C12H11Cl2N5O2 [P-1] was studied in r²SCAN+rVV10, where its mean atomic volume equals 10.5 Å^3/atom.